Formula	Space group	Method	Stokes shift of Eu²⁺ [eV]	Depth of Eu²⁺'s 5d level below the conduction band [eV]
NaLiSe	P63/mmc	r²SCAN+U ΔSCF	0.22	0.46